Calculated properties

compound	case	functional	remark	log10 of an upper bound on the high-pressure rate constant in s⁻¹ at 200 °C	log10 of an upper bound on the high-pressure rate constant in s⁻¹ at 300 °C	log10 of an upper bound on the high-pressure rate constant in s⁻¹ at 400 °C
gas-phase reaction Co(MeCp)(CO)2 → Co(MeCp)(CO) + CO	-	a collision-limit estimate on PBE0-D3(BJ)	not checked against measurements	3.5	6.1	8.0
gas-phase reaction Rh(iPr-amd)(chd) → Rh(iPr-amd) + chd	chd: 1,3-cyclohexadiene, iPr-amd: N,N'-diisopropylacetamidinato	a collision-limit estimate on r2SCAN-D4//PBE0-D3(BJ)	not checked against measurements; a ground state's spin is unsure	-16.9	-10.4	-5.8